Calculated properties

Q: What does RPBE//r²SCAN+rVV10 give for the etch reaction ZrF4(s) + 4 C2H6(g) → Zr(C2H5)4(g) + 4 HF(g) of crystalline ZrF4 (C2/c) (remark: only r2SCAN+rVV10 has a lab check's verdict)?
A: The overall reaction energy per atom removed is 10.73 eV.

Q: What does r²SCAN-D4//PBE0-D3(BJ) give for the gas-phase reaction Al(N(CH3)2)2I → Al(N(CH3)2)2 + I (remark: not checked against measurements)?
A: The reaction enthalpy at 298 K is 345.8 kJ/mol.